{"compound": "La2Pd4Ga3Sn", "space_group": "No. 115", "method": "r²SCAN", "reflection dip wavelength λ_dip [nm]": 410, "reflectance at the dip minimum [%]": 33}
{"compound": "IrBi2", "space_group": "No. 14", "method": "r²SCAN+rVV10", "reflection dip wavelength λ_dip [nm]": 660, "reflectance at the dip minimum [%]": 51}
{"compound": "HfNi2Al5", "space_group": "I4/mmm", "method": "r²SCAN", "reflection dip wavelength λ_dip [nm]": 470, "reflectance at the dip minimum [%]": 46}
{"compound": "Y8P4Se3S", "space_group": "No. 166", "method": "r²SCAN", "reflection dip wavelength λ_dip [nm]": 630, "reflectance at the dip minimum [%]": 7}
{"compound": "Zr3TiRu4", "space_group": "No. 47", "method": "r²SCAN", "reflection dip wavelength λ_dip [nm]": 440, "reflectance at the dip minimum [%]": 52}
{"compound": "Sr2PtIrN2", "space_group": "No. 47", "method": "r²SCAN", "reflection dip wavelength λ_dip [nm]": 500, "reflectance at the dip minimum [%]": 32}
{"compound": "Y2Cu4InGe3", "space_group": "No. 115", "method": "r²SCAN", "reflection dip wavelength λ_dip [nm]": 740, "reflectance at the dip minimum [%]": 47}
{"compound": "Mg2NiSn2", "space_group": "No. 12", "method": "r²SCAN", "reflection dip wavelength λ_dip [nm]": 740, "reflectance at the dip minimum [%]": 52}